Q: What does r2SCAN+rVV10 give for manganese(II) selenite (#62)?
A: The ΔHf is -1.4 eV/atom.
Experimentally, MnSeO3 (amorphous) has a formation enthalpy of -165.9 kcal/mol (298 K, solution calorimetry).